r²SCAN+rVV10 gives Ni6 adsorbed on single-layer 1T-HfS2 (most stable structure that is 3D or stands on the surface) a minimum intra-cluster Ni-Ni bond length of 2.41 Å, a shortest distance to a surface S atom of 1.99 Å, a qB(cluster) of 0.90 e, a total Hirshfeld spin moment of the cluster of 0.0 μ_B and a cluster adhesion energy referenced to the unrelaxed gas-phase cluster in its supported shape (positive means bound) of 10.68 eV.
r²SCAN+rVV10 gives the GaN(10-10)-supported Ni_3 cluster (bare support) (most stable structure that is 3D or stands on the surface) a minimum intra-cluster Ni-Ni bond length of 2.24 Å, a shortest distance to a surface N atom of 1.87 Å, a qB(cluster) of 0.26 e, a total Hirshfeld spin moment of the cluster of 2.2 μ_B and a cluster adhesion energy referenced to the unrelaxed gas-phase cluster in its supported shape (positive means bound) of 5.28 eV.
r²SCAN+rVV10 gives a 3-atom Ni cluster adsorbed on H-passivated Si(100)-2×1, one H bonded to every dimer atom (lowest-energy configuration found, surface reaction allowed) (remark: an atom lies within the surface; it reacts with the surface, and a lower structure may well be missing) a minimum intra-cluster Ni-Ni bond length of 2.47 Å, a shortest distance to a surface H atom of 1.67 Å, a total Hirshfeld spin moment of the cluster of 0.0 μ_B and a cluster adhesion energy referenced to the unrelaxed gas-phase cluster in its supported shape (positive means bound) of 9.03 eV.
r²SCAN+rVV10 predicts that Ni_6 cluster on TiN(111) with NH at 100% of the next-layer N sites (most stable structure that is 3D or stands on the surface) (remark: an idealized termination) has a minimum intra-cluster Ni-Ni bond length of 2.20 Å, a shortest distance to a surface H atom of 1.87 Å, a qB(cluster) of 1.62 e, a total Hirshfeld spin moment of the cluster of 4.4 μ_B and a cluster adhesion energy referenced to the unrelaxed gas-phase cluster in its supported shape (positive means bound) of 7.42 eV.
r²SCAN+rVV10 predicts that adsorbed Ni cluster of size n = 6 on Ta(110) (most stable structure that is 3D or stands on the surface) has a minimum intra-cluster Ni-Ni bond length of 2.29 Å, a shortest distance to a surface Ta atom of 2.39 Å, a qB(cluster) of -2.82 e, a total Hirshfeld spin moment of the cluster of 0.9 μ_B and a cluster adhesion energy referenced to the unrelaxed gas-phase cluster in its supported shape (positive means bound) of 17.02 eV.
r²SCAN+rVV10 gives the ZrN(100)-supported Ni_4 cluster (bare support) (lowest-energy flat-lying configuration) (remark: the flat form isn't level) a minimum intra-cluster Ni-Ni bond length of 2.26 Å, a shortest distance to a surface N atom of 1.85 Å, a qB(cluster) of -1.09 e, a total Hirshfeld spin moment of the cluster of 1.7 μ_B and a cluster adhesion energy referenced to the unrelaxed gas-phase cluster in its supported shape (positive means bound) of 8.58 eV.
DFT-PBEsol gives Ni_4/θ-TaN(0001)-Ta (clean surface, Ta-terminated) (lowest-energy flat-lying configuration) a minimum intra-cluster Ni-Ni bond length of 2.58 Å, a shortest distance to a surface Ta atom of 2.39 Å, a qB(cluster) of -2.02 e, a total Hirshfeld spin moment of the cluster of 0.0 μ_B and a cluster adhesion energy referenced to the unrelaxed gas-phase cluster in its supported shape (positive means bound) of 15.72 eV.
r²SCAN+rVV10 gives Ni_6 cluster on the clean α-Al2O3(0001) surface (most stable structure that is 3D or stands on the surface) a minimum intra-cluster Ni-Ni bond length of 2.23 Å, a shortest distance to a surface O atom of 1.94 Å, a qB(cluster) of -0.02 e, a total Hirshfeld spin moment of the cluster of 6.0 μ_B and a cluster adhesion energy referenced to the unrelaxed gas-phase cluster in its supported shape (positive means bound) of 6.91 eV.
r²SCAN+rVV10 predicts that Ni_3 on single-layer MoS2 (lowest-energy flat-lying configuration) has a minimum intra-cluster Ni-Ni bond length of 3.01 Å, a shortest distance to a surface S atom of 2.08 Å, a qB(cluster) of 1.08 e, a total Hirshfeld spin moment of the cluster of 0.0 μ_B and a cluster adhesion energy referenced to the unrelaxed gas-phase cluster in its supported shape (positive means bound) of 7.46 eV.
r²SCAN+rVV10 gives Ni_3 on single-layer WS2 (lowest-energy flat-lying configuration) a minimum intra-cluster Ni-Ni bond length of 3.02 Å, a shortest distance to a surface S atom of 2.08 Å, a qB(cluster) of 0.99 e, a total Hirshfeld spin moment of the cluster of 0.0 μ_B and a cluster adhesion energy referenced to the unrelaxed gas-phase cluster in its supported shape (positive means bound) of 6.72 eV.
r²SCAN+rVV10 predicts that a 4-atom Ni cluster on Cu(100) (lowest flat-lying form) has a minimum intra-cluster Ni-Ni bond length of 2.33 Å, a shortest distance to a surface Cu atom of 2.40 Å, a qB(cluster) of -0.07 e, a total Hirshfeld spin moment of the cluster of 3.6 μ_B and a cluster adhesion energy referenced to the unrelaxed gas-phase cluster in its supported shape (positive means bound) of 9.11 eV.
r²SCAN+rVV10 predicts that adsorbed Ni cluster of size n = 6 on Mo(110) (lowest-energy flat-lying configuration) has a minimum intra-cluster Ni-Ni bond length of 2.49 Å, a shortest distance to a surface Mo atom of 2.33 Å, a qB(cluster) of -2.00 e, a total Hirshfeld spin moment of the cluster of 0.0 μ_B and a cluster adhesion energy referenced to the unrelaxed gas-phase cluster in its supported shape (positive means bound) of 18.03 eV.
r²SCAN+rVV10 gives a 2-atom Ni cluster on a single sheet of h-BN (most stable structure that is 3D or stands on the surface) a minimum intra-cluster Ni-Ni bond length of 2.09 Å, a shortest distance to a surface N atom of 2.24 Å, a qB(cluster) of 0.06 e, a total Hirshfeld spin moment of the cluster of 2.0 μ_B and a cluster adhesion energy referenced to the unrelaxed gas-phase cluster in its supported shape (positive means bound) of 1.19 eV.
r²SCAN+rVV10 gives a 2-atom Ni cluster on monolayer WSe2 (lowest heaped or upright form) a minimum intra-cluster Ni-Ni bond length of 2.16 Å, a shortest distance to a surface Se atom of 2.27 Å, a qB(cluster) of 0.12 e, a total Hirshfeld spin moment of the cluster of 2.0 μ_B and a cluster adhesion energy referenced to the unrelaxed gas-phase cluster in its supported shape (positive means bound) of 2.36 eV.
r²SCAN+rVV10 predicts that the MgO(100)-supported Ni_4 cluster (bare support) (lowest-energy flat-lying configuration) has a minimum intra-cluster Ni-Ni bond length of 2.27 Å, a shortest distance to a surface O atom of 2.00 Å, a qB(cluster) of -0.38 e, a total Hirshfeld spin moment of the cluster of 0.0 μ_B and a cluster adhesion energy referenced to the unrelaxed gas-phase cluster in its supported shape (positive means bound) of 3.70 eV.
r²SCAN+rVV10 gives a supported Ni_3 cluster on bare m-HfO2(-111) (lowest-energy flat-lying configuration) a minimum intra-cluster Ni-Ni bond length of 2.35 Å, a shortest distance to a surface O atom of 1.95 Å, a qB(cluster) of 0.30 e, a total Hirshfeld spin moment of the cluster of 2.1 μ_B and a cluster adhesion energy referenced to the unrelaxed gas-phase cluster in its supported shape (positive means bound) of 5.13 eV.
r²SCAN+rVV10 predicts that adsorbed Ni cluster of size n = 3 on Al(111) (lowest-energy flat-lying configuration) has a minimum intra-cluster Ni-Ni bond length of 2.40 Å, a shortest distance to a surface Al atom of 2.25 Å, a total Hirshfeld spin moment of the cluster of 0.0 μ_B and a cluster adhesion energy referenced to the unrelaxed gas-phase cluster in its supported shape (positive means bound) of 8.65 eV.
r²SCAN+rVV10 gives a 3-atom Ni cluster on α-cristobalite SiO2(101) with 4.9 F per nm² (lowest flat-lying form) a minimum intra-cluster Ni-Ni bond length of 2.22 Å, a shortest distance to a surface F atom of 1.98 Å, a qB(cluster) of 0.33 e, a total Hirshfeld spin moment of the cluster of 2.1 μ_B and a cluster adhesion energy referenced to the unrelaxed gas-phase cluster in its supported shape (positive means bound) of 1.52 eV.
DFT-PBEsol gives a 4-atom Ni cluster on Rh(111) (lowest flat-lying form) a minimum intra-cluster Ni-Ni bond length of 2.38 Å, a shortest distance to a surface Rh atom of 2.38 Å, a qB(cluster) of 0.39 e, a total Hirshfeld spin moment of the cluster of 2.3 μ_B and a cluster adhesion energy referenced to the unrelaxed gas-phase cluster in its supported shape (positive means bound) of 10.07 eV.
r²SCAN+rVV10 predicts that a 2-atom Ni cluster on bare NiSi(010), in the setting Pnma, whose b is the shortest axis (lowest-energy configuration found, surface reaction allowed) (remark: may include a change of the surface itself; it reacts with the surface, and a lower structure may well be missing; the thin slab distorts; the surface is metastable, as it has a lower form) has a minimum intra-cluster Ni-Ni bond length of 2.89 Å, a shortest distance to a surface Si atom of 2.20 Å, a qB(cluster) of -0.69 e, a total Hirshfeld spin moment of the cluster of 0.0 μ_B and a cluster adhesion energy referenced to the unrelaxed gas-phase cluster in its supported shape (positive means bound) of 9.48 eV.